Sr2HfS4 (space group Pbam)
functional: r2SCAN+rVV10
pressure coefficient of the band gap dE_g/dP: -40.5 meV/GPa
computed hydrostatic deformation potential of the gap (dE_g/dlnV): 2.43 eV
computed slope of the minimum direct gap vs. ln(V/V0): 2.43 eV
bulk modulus B: 59.9 GPa

Ba₁₁Cd₆Sb₁₂ (space group C2/m)
functional: r2SCAN+rVV10
pressure coefficient of the band gap dE_g/dP: -17.1 meV/GPa
computed hydrostatic deformation potential of the gap (dE_g/dlnV): 0.59 eV
computed slope of the minimum direct gap vs. ln(V/V0): 0.59 eV
bulk modulus B: 34.3 GPa

NaCu₂NbS₄ (space group Ama2)
functional: DFT (r2SCAN)
pressure coefficient of the band gap dE_g/dP: -80.8 meV/GPa
computed hydrostatic deformation potential of the gap (dE_g/dlnV): 0.88 eV
computed slope of the minimum direct gap vs. ln(V/V0): 0.67 eV
bulk modulus B: 10.9 GPa

CeCdAsO (space group P4/nmm)
functional: DFT (r2SCAN)
pressure coefficient of the band gap dE_g/dP: -54.1 meV/GPa
computed hydrostatic deformation potential of the gap (dE_g/dlnV): 3.56 eV
computed slope of the minimum direct gap vs. ln(V/V0): 3.22 eV
d ln M/d ln V: 0.19
bulk modulus B: 65.8 GPa

KNaNdNbO₅ (space group P4/nmm)
functional: DFT (r2SCAN)
remark: 4f levels left out
pressure coefficient of the band gap dE_g/dP: 11.2 meV/GPa
computed hydrostatic deformation potential of the gap (dE_g/dlnV): -0.91 eV
computed slope of the minimum direct gap vs. ln(V/V0): -0.92 eV
bulk modulus B: 81.3 GPa

Hf₂ON₂ (space group P1)
functional: DFT (r2SCAN)
pressure coefficient of the band gap dE_g/dP: -3.5 meV/GPa
computed hydrostatic deformation potential of the gap (dE_g/dlnV): 0.80 eV
computed slope of the minimum direct gap vs. ln(V/V0): 0.80 eV
bulk modulus B: 226 GPa

Na6MnTe4 (space group P63mc)
functional: r2SCAN+rVV10
pressure coefficient of the band gap dE_g/dP: 68.8 meV/GPa
computed hydrostatic deformation potential of the gap (dE_g/dlnV): -1.50 eV
computed slope of the minimum direct gap vs. ln(V/V0): -1.50 eV
d ln M/d ln V: 0.02
bulk modulus B: 21.8 GPa

CuGaP₂Cl₄ (space group Ccce)
functional: r2SCAN+rVV10
pressure coefficient of the band gap dE_g/dP: -52.6 meV/GPa
computed hydrostatic deformation potential of the gap (dE_g/dlnV): 0.77 eV
computed slope of the minimum direct gap vs. ln(V/V0): 0.72 eV
bulk modulus B: 14.6 GPa